{"formula": "cadmium aluminum gallium sulfide (CdAlGaS₄)", "sg": "I4̄", "xc": "PBE", "remark": "doubtful: it includes the strain energy of another functional's geometry", "E_mix (ref. CdGa₂S₄ and CdAl₂S₄, both I4̄) [meV atom⁻¹]": 0.833}
{"formula": "Cd2AlGa3S8", "sg": "C2", "xc": "WC", "remark": "doubtful: it includes the strain energy of another functional's geometry", "E_mix (ref. CdGa₂S₄ and CdAl₂S₄, both I4̄) [meV atom⁻¹]": 0.467}